DFT results

Tc2LaSi2B (No. 123); r²SCAN; Drude plasma frequency 2.14 eV; Fermi-surface rms average of vF 3.21 ×10⁵ m/s; ρλ 37.1 ×10⁻¹⁶ Ω m²; ħω_p,min 1.91 eV; largest intraband plasma frequency 2.24 eV; resistivity–mean free path product along the best axis 31.8 ×10⁻¹⁶ Ω m²
Ba3O2F (No. 71); r²SCAN; Drude plasma frequency 3.84 eV; Fermi-surface rms average of vF 6.74 ×10⁵ m/s; ρλ 23.0 ×10⁻¹⁶ Ω m²; ħω_p,min 3.54 eV; largest intraband plasma frequency 4.02 eV; resistivity–mean free path product along the best axis 21.0 ×10⁻¹⁶ Ω m²
La2Cu2Al (Immm); r²SCAN; Drude plasma frequency 3.83 eV; Fermi-surface rms average of vF 3.52 ×10⁵ m/s; ρλ 12.7 ×10⁻¹⁶ Ω m²; ħω_p,min 3.30 eV; largest intraband plasma frequency 4.39 eV; resistivity–mean free path product along the best axis 9.85 ×10⁻¹⁶ Ω m²
AuRh2Y6 (No. 71); r²SCAN; Drude plasma frequency 1.56 eV; Fermi-surface rms average of vF 1.54 ×10⁵ m/s; ρλ 34.0 ×10⁻¹⁶ Ω m²; ħω_p,min 1.40 eV; largest intraband plasma frequency 1.71 eV; resistivity–mean free path product along the best axis 29.7 ×10⁻¹⁶ Ω m²
Mg5In6 (P-1); r²SCAN; Drude plasma frequency 7.59 eV; Fermi-surface rms average of vF 12.0 ×10⁵ m/s; ρλ 10.9 ×10⁻¹⁶ Ω m²; ħω_p,min 6.97 eV; largest intraband plasma frequency 8.05 eV; resistivity–mean free path product along the best axis 9.98 ×10⁻¹⁶ Ω m²
Cu2Y (No. 74); r²SCAN; Drude plasma frequency 4.20 eV; Fermi-surface rms average of vF 4.42 ×10⁵ m/s; ρλ 13.9 ×10⁻¹⁶ Ω m²; ħω_p,min 3.66 eV; largest intraband plasma frequency 5.10 eV; resistivity–mean free path product along the best axis 10.3 ×10⁻¹⁶ Ω m²
Au4Pd3Sc2 (No. 12); r²SCAN; Drude plasma frequency 4.19 eV; Fermi-surface rms average of vF 4.91 ×10⁵ m/s; ρλ 14.8 ×10⁻¹⁶ Ω m²; ħω_p,min 3.96 eV; largest intraband plasma frequency 4.35 eV; resistivity–mean free path product along the best axis 13.1 ×10⁻¹⁶ Ω m²
Zr5MoZn4 (P4/mmm); r²SCAN; Drude plasma frequency 3.05 eV; Fermi-surface rms average of vF 3.44 ×10⁵ m/s; ρλ 19.4 ×10⁻¹⁶ Ω m²; ħω_p,min 2.12 eV; largest intraband plasma frequency 3.42 eV; resistivity–mean free path product along the best axis 15.6 ×10⁻¹⁶ Ω m²